Within HSE06 at r2SCAN's lattice, the O_N–Va_Al center in wurtzite AlN (charge state 0, Cs symmetry) (remark: the ground state's spin is unsure) is found to have an interatomic distance d_O–Al from the defect O, averaged over 3 adjacent Al atoms of 1.823 Å.